Calculated properties

According to linear response in r2SCAN, CaZn2 (Imma) has an EPC constant λ calculated with r2SCAN of 0.38.
According to linear response in r2SCAN, NdRhGe3 (I4mm) has an EPC constant λ calculated with r2SCAN of 0.42.
At the linear response in r2SCAN level, ScZr2N3 (Immm) shows an EPC constant λ calculated with r2SCAN of 0.53.
According to linear response in r2SCAN, ThPtGa (P-62m) has an EPC constant λ calculated with r2SCAN of 0.34.
At the linear response in r2SCAN level, Hf4PdAg (P4/mmm) shows an EPC constant λ calculated with r2SCAN of 0.55.
At the linear response in r2SCAN level, TmZr2Pb (Cmcm) shows an EPC constant λ calculated with r2SCAN of 0.20.
At the linear response in r2SCAN level, Mg2Ga5 (I4/mmm) shows an EPC constant λ calculated with r2SCAN of 0.36.
According to linear response in r2SCAN, Ba2Ni5Si4 (C2/m) has an EPC constant λ calculated with r2SCAN of 0.61.
According to linear response in r2SCAN, La2Zn5Ga3 (Ibam) has an EPC constant λ calculated with r2SCAN of 0.36.
According to linear response in r2SCAN, SrRhGe2 (Cmcm) has an EPC constant λ calculated with r2SCAN of 0.71.
At the linear response in r2SCAN level, ThSbTe (P4/nmm) shows an EPC constant λ calculated with r2SCAN of 0.38.
According to linear response in r2SCAN, Hf2CBi (P6_3/mmc) has an EPC constant λ calculated with r2SCAN of 0.53.
At the linear response in r2SCAN level, Nb2SnC MAX phase (P63/mmc) shows an EPC constant λ calculated with r2SCAN of 0.47.
According to linear response in r2SCAN, BaPd5Ge3 (Cmcm) has an EPC constant λ calculated with r2SCAN of 0.41.
According to linear response in r2SCAN, Hf3ZrO (C2/m) has an EPC constant λ calculated with r2SCAN of 0.34.
At the linear response in r2SCAN level, Bi3Te4 (R-3m) shows an EPC constant λ calculated with r2SCAN of 1.33.
At the linear response in r2SCAN level, Hf2GaSb3 (P-4m2) shows an EPC constant λ calculated with r2SCAN of 0.43.
At the linear response in r2SCAN level, Zr3GaO (Cmcm) shows an EPC constant λ calculated with r2SCAN of 0.46.
At the linear response in r2SCAN level, TiVC2 (R-3m) shows an EPC constant λ calculated with r2SCAN of 0.57.
At the linear response in r2SCAN level, Ca3Ir4Ge4 (I-43m) shows an EPC constant λ calculated with r2SCAN of 0.75.
At the linear response in r2SCAN level, Ba3Cu4Sb4 (C2/m) shows an EPC constant λ calculated with r2SCAN of 0.29.
At the linear response in r2SCAN level, LuBeGe (P-6m2) shows an EPC constant λ calculated with r2SCAN of 0.34.
At the linear response in r2SCAN level, Th3P4-type La3S4 shows an EPC constant λ calculated with r2SCAN of 1.61.
At the linear response in r2SCAN level, Y3Au7Ga4 (C2/m) shows an EPC constant λ calculated with r2SCAN of 0.78.